With r²SCAN+rVV10, we obtain for RhNbO<sub>4</sub> (I4<sub>1</sub>md) (remark: without LO-TO splitting) a top optical phonon of 820 cm⁻¹. With r²SCAN+rVV10, we obtain for orthorhombic CsRbSnClF₃ (Pnma, #62) an energy of formation of -2.60 eV per atom. With the Bethe-Salpeter equation (on r²SCAN's bands, from G0W0's gap), we obtain for Li<sub>2</sub>AlO<sub>2</sub>F (P-3m1) (gap: G0W0) a computed photon energy of the first bright exciton (counted from G0W0's gap) of 9.59 eV. Calculations on V4AlGeC2 (Pmma) with DFT (r2SCAN) yield an energy of formation of -0.56 eV per atom. With DFT (r2SCAN), we obtain for 2H-MoTe2 (P63/mmc) a mean electron mass of 0.53 electron masses. Calculations on Bi2Ti3Sb2O12 (R3) with DFT (r2SCAN) yield a density of 6.65 g/cm³, an energy above competing phases of 65 meV/atom and a cohesive energy of 5.28 eV/atom. Calculations on YbBi2 (Cmcm) with anisotropic Eliashberg theory in PBEsol yield a superconducting temperature by anisotropic Eliashberg theory of 0.0 K. Calculations on Ta<sub>2</sub>B<sub>3</sub>Se (P-3m1) with r²SCAN, from the Fermi surface yield a mean plasma frequency of 3.89 eV.